When inverse perovskite LiBaF3 (uniaxial strain ∥ [001]: +3%) is calculated with DFT-LDA, the V/N is 12.0 Å³/atom.

When beta-Sn (space group I4_1/amd, No. 141) (+1.6% biaxial strain parallel to (001)) is calculated with PET-OMAD-S (machine-learned potential), the ΔE vs. the undeformed cell is 4.319 meV/atom and the average in-plane normal stress (+ tensile, − compressive) is 1.591 GPa.

Experimentally, BaS (Fm-3m) has a band gap of 3.81 eV (NaCl structure, 2 K, indirect, X-Gamma). We ran GW (G0W0 from PBE) on NaCl-type BaS and found that its theoretical electronic band gap is 3.56 eV.

We ran WC on ordered Si0.5Ge0.5 (space group P-6m2, No. 187) (remark: doubtful: the gap is so narrow that the bands may be inverted) and found that its hole conductivity effective mass (directional harmonic mean) is 0.169 m_e.

Experiment gives TiAl (phase not stated) at ambient pressure a resistivity of 48.5 μΩ cm (fused sample). We ran DFT (PBEsol) on gamma-TiAl (5 GPa) and found that its ρ(300 K) is 18.3 μΩ cm.

We ran DFT-LDA on B2 TiFe and found that its electronic density of states near the Fermi level (within about 0.4 eV) is 0.466 states/eV per atom.

In the lab, unstrained ZnO (P63mc) shows a band gap of 3.3 eV (298 K). When wurtzite ZnO (space group P63mc) (+1.5% uniaxial strain along [0001]) is calculated with PBE0@PBE, the theoretical direct band gap is 3.281 eV.

We ran DFT (r2SCAN) on hcp Ag (space group P63/mmc) (+1% biaxial strain in the (0001) plane) (remark: doubtful) and found that its ΔE vs. the undeformed cell is 1.683 meV/atom.